Calculated properties

TASK gives interstitial H near the Al2O3/In-terminated InAs(001) interface (1.0 Å into the InAs from interface 2, the lower cation-terminated (001) face of InAs against Al2O3, bonded to 1 O at charge +1, bonded to 1 In at charge -1) (remark: one site in one model; shallow levels aren't counted) a charge state with the lowest formation energy at every Fermi level in the InAs gap of 1 e.
r²SCAN gives In on As's site near the interface of HfO2 on In-terminated InAs(001) (8.2 Å into the InAs from interface 1, the upper cation-terminated (001) face of InAs against HfO2, at a site bonded to 4 In) (remark: one site in one model; shallow levels aren't counted) a charge state with the lowest formation energy at every Fermi level in the InAs gap of 1 e.